First-principles data

| Compound | System | Functional | Remark | Result |
|---|---|---|---|---|
| HF₂⁻-induced Si–N bond scission at the SiF₂-NH unit of the silicon nitride model ring SiF₂NH(SiH₂NH)₃ in water | 3 added explicit waters, c(etchant) = 1 mol/L, along the associative path | ωB97M-V/SMD//B3LYP-D4 | this method missed its lab check | relative electronic energy of the pre-reactive complex (separated reactants set to zero) -39.5 kJ mol⁻¹; ΔE_elec of TS1 (Si-F formation) vs. separated reactants -34.7 kJ mol⁻¹; electronic energy of the first intermediate (adduct) relative to the separated reactants -76.7 kJ mol⁻¹; E_el(TS2, 2 H transfers) − E_el(separated reactants) -54.5 kJ mol⁻¹; electronic energy of the second intermediate (adduct) relative to the isolated reactants -89.0 kJ mol⁻¹; electronic energy change from the isolated reactants to intermediate 3 (adduct) -79.1 kJ mol⁻¹ |
| the aqueous cleavage of the Si-C bond of SiF3-C2H5 (a cluster model of a low-k film, as made or after a plasma) by OH⁻ | 3 further explicit waters, etchant at 1 mol/L, associative path | ωB97M-V/SMD//B3LYP-D4 | this method missed its lab check | relative electronic energy of the pre-reactive complex (separated reactants set to zero) -20.7 kJ mol⁻¹; electronic energy of TS1 (Si–O bond formation and H transfer) relative to the separated reactants -17.9 kJ mol⁻¹; E_elec rel. to isolated reactants (INT, adduct) -119.5 kJ mol⁻¹; electronic energy of the second transition state relative to the separated reactants (Si-O forms, Si-C breaks and H transfer) 22.9 kJ/mol; electronic energy of the product complex relative to the isolated reactants -226.6 kJ mol⁻¹ |
| reaction of H₃O⁺(aq) with the SiGe model cluster SiH₂(OH)-GeH₃ that hydrolyzes the Si–Ge bond | direct reaction in 1 M etchant without forming an adduct, 3 extra explicit solvent waters | ωB97M-V/SMD//B3LYP-D4 | this method missed its lab check; probably too high, as the hydronium must stay beside the bond | relative electronic energy of the pre-reactive complex (separated reactants set to zero) -32.0 kJ mol⁻¹; electronic energy of the first transition state relative to the separated reactants (Si-O forms, Si-Ge breaks and H transfer) 67.5 kJ/mol; electronic energy of the intermediate (bond cleaved, new group on the center) relative to the separated reactants 48.5 kJ mol⁻¹; E_el(TS2, 2 H transfers) − E_el(separated reactants) 56.8 kJ mol⁻¹; electronic energy of the product complex relative to the isolated reactants -104.5 kJ mol⁻¹ |
| the aqueous cleavage of the Al-P bond of Al(OH)2(H2O)-PH2 (a cluster model of AlP) by HCl | 3 further explicit waters, etchant at 1 mol/L, its parts already together, a path on which the metal first binds the new group | ωB97M-V/SMD//B3LYP-D4 | this method missed its lab check; includes the metal's uptake of water; the metal may hold too few waters | relative electronic energy of the pre-reactive complex (separated reactants set to zero) -83.0 kJ mol⁻¹; ΔE_elec of TS1 (Al-Cl formation) vs. separated reactants -69.3 kJ mol⁻¹; electronic energy of INT1 (scissile bond intact, new group other than water bound to the metal) relative to the isolated reactants -79.6 kJ mol⁻¹; ΔE(TS2, H transfer) relative to separated reactants -36.5 kJ mol⁻¹; E_el(INT2) − E_el(separated reactants) with the bond intact and a new non-H2O ligand on the metal -127.1 kJ mol⁻¹; electronic energy change from the separated reactants to transition state 3 (Al-P bond dissociation) -128.5 kJ mol⁻¹ |
| aqueous cleavage of the Ge-Ge bond of Ge(OH)2-Ge on an edge of a ten-atom cage cut from germanium and capped with H, as on a (100) face (a cluster model of germanium) by F⁻ | 3 added explicit waters, c(etchant) = 1 mol/L, along the associative path | ωB97M-V/SMD//B3LYP-D4 | this method missed its lab check | relative electronic energy of the pre-reactive complex (separated reactants set to zero) -55.9 kJ mol⁻¹; ΔE_elec of TS1 (Ge-F formation) vs. separated reactants -10.0 kJ mol⁻¹; electronic energy of the first intermediate (adduct) relative to the separated reactants -34.9 kJ mol⁻¹; electronic energy of TS2 (Ge–Ge bond cleavage) relative to separated reactants 22.7 kJ mol⁻¹; electronic energy of the second intermediate (bond cleaved, new group on the central atom) relative to the separated reactants 21.8 kJ mol⁻¹; electronic energy of TS3 (H transfer) relative to the separated reactants 62.2 kJ mol⁻¹ |
| the aqueous cleavage of the Si-Br bond of Si(SiH3)3-Br (a cluster model of silicon after a halogen's etch) by acid hydrolysis with H3O⁺ | 4 further explicit waters, etchant at 1 mol/L, associative path | ωB97M-V/SMD//B3LYP-D4 | this method missed its lab check; probably too high, as the hydronium must stay beside the bond | relative electronic energy of the pre-reactive complex (separated reactants set to zero) -29.6 kJ mol⁻¹; E_elec rel. to isolated reactants (INT, adduct) -30.7 kJ mol⁻¹; electronic energy of the second transition state (Si–Br bond breaking with hydrogen transfer) with respect to the isolated reactants -19.4 kJ mol⁻¹; electronic energy of the product complex relative to the isolated reactants -18.7 kJ mol⁻¹ |
| Si–N bond cleavage in Si(CH₃)(OH)₂-NHSiH₃ (SiCN cluster model) by OH⁻ and N(CH₃)₄⁺ in aqueous solution | 3 additional explicit water molecules, 1 M preassociated etchant, associative pathway | ωB97M-V/SMD//B3LYP-D4 | this method missed its lab check | relative electronic energy of the pre-reactive complex (separated reactants set to zero) -76.2 kJ mol⁻¹; electronic energy of TS1 (Si–O bond formation and H transfer) relative to the separated reactants -23.8 kJ mol⁻¹; E_elec rel. to isolated reactants (INT, adduct) -54.9 kJ mol⁻¹; electronic energy of the second transition state (Si–N bond breaking with hydrogen transfer) with respect to the isolated reactants -14.0 kJ mol⁻¹; electronic energy of the product complex relative to the isolated reactants -103.2 kJ mol⁻¹ |
| aqueous cleavage of the Si-N bond of the silicon oxynitride cluster model Si(OSiH₃)₃-NHSiH₃ by two HF | 3 additional explicit water molecules, 1 M preassociated etchant, associative pathway | ωB97M-V/SMD//B3LYP-D4 | this method missed its lab check | relative electronic energy of the pre-reactive complex (separated reactants set to zero) -29.4 kJ mol⁻¹; ΔE_elec of TS1 (Si-F formation) vs. separated reactants -26.3 kJ mol⁻¹; E_elec rel. to isolated reactants (INT, adduct) -79.2 kJ mol⁻¹; electronic energy of the silicon–nitrogen bond cleavage transition state (TS2) referenced to the infinitely separated reactants -57.7 kJ mol⁻¹; electronic energy of the product complex relative to the isolated reactants -131.5 kJ mol⁻¹ |